| crystal | case | functional | remark | energy measured from the phase-separated perovskites 0.5 BaTiO₃ + 0.5 LaAlO₃ [meV per formula unit] |
|---|---|---|---|---|
| perovskite BaTiO3 with 4 La for Ba and 4 Al for Ti in 8 formula units | one quasi-random cell, stress-free | r2SCAN+rVV10 | not checked against measurements | 175.2 |